- third transition state in the aqueous cleavage of the Si-N bond of Si(NH2)(OH)2-N(SiH3)2 (a cluster model of silicon nitride) by H3PO4 with H3O⁺, 3 further explicit waters, etchant at 1 mol/L, its parts already together, associative path; at this point: Si-N breaks: B3LYP-D4/C-PCM Si–N distance to the leaving group 2.527 Å, imag. freq. (abs. value) 161 cm^-1
- fourth transition state in the aqueous cleavage of the Si-N bond of Si(NHSiH3)(NH2)2-NHSiH3 (a cluster model of silicon nitride) by HF2⁻ with NH4⁺, 3 further explicit waters, etchant at 1 mol/L, its parts already together, associative path; at this point: H transfer: B3LYP-D4/C-PCM Si–N distance to the leaving group 1.891 Å, imag. freq. (abs. value) 701 cm^-1
- second transition state in the aqueous cleavage of the Si-N bond of Si(OSiH3)2(NH2)-NHSiH3 (a cluster model of silicon oxynitride) by H2F3⁻, 3 further explicit waters, etchant at 1 mol/L, associative path; at this point: H transfer: B3LYP-D4/C-PCM Si–N distance to the leaving group 1.784 Å, imag. freq. (abs. value) 421 cm^-1
- IM2 along the aqueous-phase pathway for Si–N bond breaking by the H<sub>2</sub>PO<sub>4</sub>⁻ anion in the Si(OH)<sub>2</sub>F-NHSiH<sub>3</sub> cluster model of silicon nitride, 3 further explicit waters, etchant at 1 mol/L, associative path; at this point: adduct: B3LYP-D4/C-PCM Si–N distance to the leaving group 2.012 Å
- third transition state in the aqueous cleavage of the Si-N bond of Si(NHSiH3)2(OH)-NHSiH3 (a cluster model of silicon nitride) by F⁻ with NH4⁺, 3 further explicit waters, etchant at 1 mol/L, its parts already together, associative path; at this point: Si-N breaks: B3LYP-D4/C-PCM Si–N distance to the leaving group 2.615 Å, imag. freq. (abs. value) 85 cm^-1
- second intermediate in the aqueous cleavage of the Si-N bond of Si(NH<sub>2</sub>)<sub>3</sub>-NHSi(CH<sub>3</sub>)<sub>3</sub> (a cluster model of SiCN) by water (helped by H<sub>3</sub>PO<sub>4</sub>), 3 further explicit waters, etchant at 1 mol/L, associative path; at this point: adduct: B3LYP-D4/C-PCM Si–N distance to the leaving group 1.976 Å, angle between the newly formed bond and the leaving-group bond 88 °
- IM2 along the aqueous-phase pathway for Si–N bond breaking by the H<sub>2</sub>F<sub>3</sub>⁻ anion in the Si(NHSiH<sub>3</sub>)(NH<sub>2</sub>)<sub>2</sub>-NH<sub>2</sub> cluster model of silicon nitride, 3 further explicit waters, etchant at 1 mol/L, associative path; at this point: adduct: B3LYP-D4/C-PCM Si–N distance to the leaving group 2.003 Å, new Si–F bond length 1.731 Å, angle between the newly formed bond and the leaving-group bond 180 °
- transition state of the second step of aqueous silicon–nitrogen bond cleavage by H<sub>3</sub>PO<sub>4</sub> in the silicon nitride model compound SiF<sub>3</sub>–N(SiH<sub>3</sub>)<sub>2</sub>, 1 further explicit water, etchant at 1 mol/L, associative path; at this point: H transfer: B3LYP-D4/C-PCM Si–N distance to the leaving group 1.801 Å, imag. freq. (abs. value) 1011 cm^-1
- the first intermediate in the aqueous cleavage of the Si-N bond of Si(OSiH3)(NH2)2-NHSiH3 (a cluster model of silicon oxynitride) by H2F3⁻, 3 further explicit waters, etchant at 1 mol/L, associative path; at this point: adduct: B3LYP-D4/C-PCM Si–N distance to the leaving group 1.729 Å, new Si–F bond length 1.736 Å, angle between the newly formed bond and the leaving-group bond 90 °
- aqueous Si(SiH3)3-NHSiH3, before any attack on the bond shown by the dash: B3LYP-D4/C-PCM Si–N distance to the leaving group 1.745 Å
- first transition state in the aqueous cleavage of the Si-N bond of Si(OSiH3)3-NHSiH3 (a cluster model of silicon oxynitride) by two HF, 3 further explicit waters, etchant at 1 mol/L, its parts already together, associative path; at this point: Si-F forms: B3LYP-D4/C-PCM Si–N distance to the leaving group 1.838 Å, imag. freq. (abs. value) 99 cm^-1, incipient Si–F bond length 2.453 Å, ∠(forming bond, bond to LG) 178 °
- first intermediate in the aqueous cleavage of the Si-N bond of Si(OH)2F-NHSiH3 (a cluster model of silicon nitride) by OH⁻ with N(CH3)4⁺, 3 further explicit waters, etchant at 1 mol/L, its parts already together, associative path; at this point: adduct: B3LYP-D4/C-PCM Si–N distance to the leaving group 1.735 Å
- fifth intermediate in the aqueous cleavage of the Si-N bond of Si(OSiH3)2(NH2)-NHSiH3 (a cluster model of silicon oxynitride) by F⁻ with NH4⁺, 3 further explicit waters, etchant at 1 mol/L, its parts already together, associative path; at this point: adduct: B3LYP-D4/C-PCM Si–N distance to the leaving group 1.962 Å, new Si–F bond length 1.737 Å, angle between the newly formed bond and the leaving-group bond 89 °
- third reaction intermediate for water-induced, NH<sub>3</sub>-promoted rupture of the Si-N bond in a Si(NH<sub>2</sub>)(OH)<sub>2</sub>-N(SiH<sub>3</sub>)<sub>2</sub> cluster representing silicon nitride, in aqueous solution, 3 further explicit waters, etchant at 1 mol/L, associative path; at this point: adduct: B3LYP-D4/C-PCM Si–N distance to the leaving group 2.061 Å
- transition state 2 for Si-N bond breaking by H2O in the silicon nitride model cluster SiF<sub>3</sub>-NHSiH<sub>3</sub> in water, no further explicit waters, etchant at 1 mol/L, associative path; at this point: Si-N breaks: B3LYP-D4/C-PCM Si–N distance to the leaving group 2.995 Å, imag. freq. (abs. value) 96 cm^-1
- second intermediate in the aqueous cleavage of the Si-N bond of Si(OH)3-N(SiH3)2 (a cluster model of silicon nitride) by H2O2 (keeping its O-O bond), 3 further explicit waters, etchant at 1 mol/L, associative path; at this point: adduct: B3LYP-D4/C-PCM Si–N distance to the leaving group 2.038 Å
- the third transition state in the aqueous cleavage of the Si-N bond of SiF3-NHSi(NH2)3 (a cluster model of silicon nitride) by HF, 3 further explicit waters, etchant at 1 mol/L, associative path; at this point: 2 H transfers: B3LYP-D4/C-PCM Si–N distance to the leaving group 1.903 Å, imag. freq. (abs. value) 1085 cm^-1
- transition state 2 of the Si(OH)<sub>3</sub>-NHSiH<sub>3</sub> + OH⁻ reaction in water (Si-N cleavage, silicon nitride cluster model), 4 further explicit waters, etchant at 1 mol/L, associative path; at this point: H transfer: B3LYP-D4/C-PCM Si–N distance to the leaving group 1.924 Å, imag. freq. (abs. value) 1078 cm^-1
- silicon nitride cluster model Si(NH<sub>2</sub>)(OH)<sub>2</sub>-NHSiH<sub>3</sub> in the second intermediate state of its NH<sub>3</sub>-facilitated Si–N hydrolysis in water, 3 further explicit waters, etchant at 1 mol/L, associative path; at this point: adduct: B3LYP-D4/C-PCM Si–N distance to the leaving group 1.736 Å
- reaction intermediate of Si-N bond cleavage by HF in water for Si(OH)<sub>3</sub>-NH<sub>2</sub>, a molecular cluster model of silicon nitride, 2 further explicit waters, etchant at 1 mol/L, associative path; at this point: adduct: B3LYP-D4/C-PCM Si–N distance to the leaving group 1.953 Å, new Si–F bond length 1.735 Å, angle between the newly formed bond and the leaving-group bond 178 °
- the seventh transition state in the aqueous cleavage of the Si-N bond of SiF2-NH in the ring SiF2NH(SiH2NH)2 (a cluster model of silicon nitride) by water (helped by H3PO4), 3 further explicit waters, etchant at 1 mol/L, associative path; at this point: Si-N breaks: B3LYP-D4/C-PCM Si–N distance to the leaving group 2.386 Å, imag. freq. (abs. value) 188 cm^-1
- second intermediate in the aqueous cleavage of the Si-N bond of Si(OSiH3)2(NH2)-NHSiH3 (a cluster model of silicon oxynitride) by water (helped by NH3), 3 further explicit waters, etchant at 1 mol/L, associative path; at this point: adduct: B3LYP-D4/C-PCM Si–N distance to the leaving group 1.732 Å
- the first intermediate in the aqueous cleavage of the Si-N bond of Si(NHSiH3)(OH)2-NHSiH3 (a cluster model of silicon nitride) by two HF, 3 further explicit waters, etchant at 1 mol/L, its parts already together, associative path; at this point: adduct: B3LYP-D4/C-PCM Si–N distance to the leaving group 1.724 Å, new Si–F bond length 1.705 Å, angle between the newly formed bond and the leaving-group bond 91 °
- the first transition state in the aqueous cleavage of the Si-N bond of Si(SiH3)2(NH2)-NHSiH3 (a cluster model of silicon-rich nitride) by HF with H3O⁺, 3 further explicit waters, etchant at 1 mol/L, its parts already together, associative path; at this point: Si-F forms and 2 H transfers: B3LYP-D4/C-PCM Si–N distance to the leaving group 1.722 Å, imag. freq. (abs. value) 141 cm^-1, incipient Si–F bond length 2.406 Å, ∠(forming bond, bond to LG) 84 °